Computed values

Compound  Method  Remark  Result
InTaO$_{4}$ in contact with GaN  r2SCAN with hybrid band edges  a learned potential made the glass  VBO (GaN relative to InTaO$_{4}$) 1.157 eV
GaYO$_{3}$ in contact with 4H-SiC  r2SCAN with hybrid band edges  a learned potential made the glass  VBO (4H-SiC relative to GaYO$_{3}$) 2.525 eV
Zn$_{3}$Cd on top of ZrO$_{2}$  r2SCAN with HSE06 band edges  a learned potential made the glass; doubtful  Schottky barrier Φ$_{p}$ 4.05 eV
crystalline Ru$_{3}$Pt on top of Al$_{2}$O$_{3}$, with 4.5 interfacial O atoms per nm²  r2SCAN with HSE06 band edges  a learned potential made the glass; doubtful  Schottky barrier Φ$_{p}$ 2.737 eV